tetragonal TaBO<sub>4</sub> (I4<sub>1</sub>/a) / DFT (r2SCAN) / shear modulus: 159 GPa / Young's modulus: 409 GPa
orthorhombic AlAsO<sub>3</sub> (Pnma) / r2SCAN+rVV10 / shear modulus: 112 GPa / Young's modulus: 278 GPa
trigonal TiNb<sub>2</sub>MoC<sub>4</sub> (P3m1) / DFT (r2SCAN) / shear modulus: 201 GPa / Young's modulus: 495 GPa
orthorhombic MnCrO<sub>4</sub> (Cmmm) / r2SCAN+U / shear modulus: 114 GPa / Young's modulus: 295 GPa
cubic Ni<sub>2</sub>ZnAl (Fm-3m) / DFT-PBE / shear modulus: 44 GPa / Young's modulus: 120 GPa
LiVFeSi (F-43m) / DFT (r2SCAN) / shear modulus: 124 GPa / Young's modulus: 305 GPa
tetragonal Rb<sub>2</sub>Ba<sub>3</sub>O<sub>3</sub>F<sub>2</sub> (I4/mmm) / DFT (r2SCAN) / shear modulus: 24 GPa / Young's modulus: 63 GPa
cubic EuPt<sub>4</sub>In (F-43m) / DFT (r2SCAN) / shear modulus: 56 GPa / Young's modulus: 150 GPa
GdRh2S (P4mm) / DFT (r2SCAN) / shear modulus: 54 GPa / Young's modulus: 143 GPa
rhombohedral NbAl<sub>4</sub>C<sub>4</sub> (R3m), spin-unpolarized / DFT (r2SCAN) / shear modulus: 110 GPa / Young's modulus: 278 GPa
yellow TlI / r2SCAN+rVV10 / shear modulus: 8 GPa / Young's modulus: 22 GPa
hexagonal LiSrAs (P6<sub>3</sub>/mmc), spin-unpolarized / DFT (r2SCAN) / shear modulus: 36 GPa / Young's modulus: 85 GPa
cubic Li<sub>4</sub>VCl<sub>6</sub>F (F-43m) / r2SCAN+U / shear modulus: 7 GPa / Young's modulus: 21 GPa
Na2RaCdAs2 (Pmc2_1) / r2SCAN+rVV10 / shear modulus: 14 GPa / Young's modulus: 37 GPa
trigonal CsGaMo<sub>2</sub>O<sub>8</sub> (P-3) / DFT (r2SCAN) / shear modulus: 17.8 GPa / Young's modulus: 39 GPa
K3Ru4P4 (I4/mmm) / DFT (r2SCAN) / shear modulus: 17 GPa / Young's modulus: 42 GPa
trigonal Y<sub>3</sub>Au<sub>7</sub>In<sub>2</sub> (P-3m1) / DFT (r2SCAN) / shear modulus: 14 GPa / Young's modulus: 40 GPa
full-Heusler Fe<sub>2</sub>VSi / DFT (r2SCAN) / shear modulus: 131 GPa / Young's modulus: 326 GPa
orthorhombic Cr<sub>2</sub>BC (Cmcm) / DFT (r2SCAN) / shear modulus: 185 GPa / Young's modulus: 448 GPa
cubic WRe (Pm-3m) / DFT (r2SCAN) / shear modulus: 154 GPa / Young's modulus: 403 GPa
NiSbSe (P213) / DFT-PBE / shear modulus: 47 GPa / Young's modulus: 121 GPa
MgNb2B5 (Cmcm) / DFT-PBE / shear modulus: 197 GPa / Young's modulus: 461 GPa
Ru3Ga2Al (P4/mmm) / DFT (r2SCAN) / shear modulus: 109 GPa / Young's modulus: 282 GPa
tetragonal Gd<sub>2</sub>Pt<sub>3</sub>AuGe<sub>4</sub> (P-4m2) / DFT (r2SCAN) / shear modulus: 34 GPa / Young's modulus: 93 GPa
Mn2Au3 (I4/mmm) / DFT (r2SCAN) / shear modulus: 35 GPa / Young's modulus: 95 GPa
orthorhombic Ti<sub>4</sub>TcSi<sub>2</sub>B (Ima2) / DFT (r2SCAN) / shear modulus: 125 GPa / Young's modulus: 306 GPa
ThCr2Si2-type GdIr<sub>2</sub>Si<sub>2</sub> / DFT (r2SCAN) / shear modulus: 116.5 GPa / Young's modulus: 289 GPa
hexagonal Ni<sub>6</sub>As (P6<sub>3</sub>/m) / DFT-PBE / shear modulus: 44 GPa / Young's modulus: 122 GPa
guyanaite (CrO(OH)) (Pmn2<sub>1</sub>) / DFT (r2SCAN) / shear modulus: 114.6 GPa / Young's modulus: 284 GPa
Gd2MgAu2 (P4/mbm) / DFT (r2SCAN) / shear modulus: 26 GPa / Young's modulus: 69 GPa
Zr3Ga2 (P4/mbm) / DFT-PBE / shear modulus: 66 GPa / Young's modulus: 166 GPa
MoAl5 (P6322) / DFT (r2SCAN) / shear modulus: 106 GPa / Young's modulus: 252 GPa